Calculated properties

Formula	System	Functional	Remark	E$_{c}$ (intrinsic, max. path slope, forward) [MV/cm]	E$_{c}$ (intrinsic, max. path slope, backward) [MV/cm]
polar orthorhombic ZrO$_{2}$ (space group 29) with cation-site Ga at 12.5% and compensating O vacancies on 3.12% of the O sublattice	stress-free, one quasi-random Zr28Ga4O62 cell, uniform polarization reversal with oxygen crossing the cation planes, through Pbcm	LDA	the same calculation in r2SCAN+rVV10 missed its lab check; the polar phase is strongly distorted; includes an atom's hop to another site; real films switch at far lower fields	15.9	13.0